Simulation summary

Calculations on BiBa3O in Pm-3m with vdW-DF3-opt1 yield a density of electronic states g(E) within roughly 0.2 eV on either side of the Fermi level of 0.524 states/eV per atom. Calculations on Cu5Ta3 in P4/mmm (ε_biax = +1.6% in the (001) plane) with MACE-MPA-0 (machine-learned potential) yield an E_strained − E_unstrained of 3.498 meV/atom and an average in-plane stress (tensile positive) of 2.320 GPa.